First-principles data

[GGA-PBEsol] V₃Mn₃Sn₂ (Pm, no. 6), -1% uniaxial strain along [010]: unit cell dimension a = 5.320 Å, b = 4.220 Å, c lattice constant = 5.424 Å, crystal density = 8.255 g/cm^3, mean nearest-neighbour distance = 2.420 Å, shortest V–neighbor distance in the first coordination shell = 2.257 Å
[GGA-PBEsol] C15 ScAl₂, +1.5% uniaxial strain along [111]: electronic DOS in a window of about ±0.2 eV centered on the Fermi energy = 0.608 states/eV per atom, E(ε) − E(0) = 1.927 meV/atom, uniaxial stress (tension positive) = 2.288 GPa
[PET-MAD-S 1.6 (machine-learned potential)] cubic double perovskite Sr₂ZnMoO₆ (remark: without LO-TO splitting): ω_max(Γ) = 833 cm-1
[MACE-MPA-0 (machine-learned potential)] MgAg₄Sn (F4̄3m, no. 216) (remark: without LO-TO splitting): ω_max(Γ) = 216 cm-1
[MACE-MPA-0 (machine-learned potential)] Al2PAs (P-4m2), +2% uniaxial strain along [110]: average volume per atom = 22.1 Å3/atom
[r²SCAN] Sc₅GaN₆ (P6̄m2, no. 187): average volume per atom = 13.1 Å3/atom
[GGA-PBE] B1 silicon carbide, +2.4% uniaxial strain along [111]: unit cell dimension a = 4.089 Å, crystal density = 3.898 g/cm^3, mean nearest-neighbour distance = 2.044 Å, shortest Si–neighbor distance in the first coordination shell = 2.044 Å, first-shell Si bond distance (max.) = 2.044 Å, strain averaged over the two transverse directions = -0.040 % [experiment: unstrained SiC (phase not stated): density 3.22 g/cm³ (whisker)]
[GGA-PBEsol] RuCo₃Si₄ (R3, no. 146), +3.6% shear strain between [1-100] and [0001]: net spin moment = 0.10 μB per atom
[GGA-PBE] Li4AgCuAs2 (R3m): average volume per atom = 14.7 Å3/atom
[TPSS] Mg4HfTiO8 (P2221) (remark: doubtful): m_h* (harmonic average over directions) = 1.340 m_0
[AM05] KLaNBr (R3m, no. 160) (remark: without LO-TO splitting): ω_max(Γ) = 368 cm-1
[GGA-PBE] AlPb2NbO6 (I4mm), Amm2 order with 100% unlike pairs: incompressibility = 169 GPa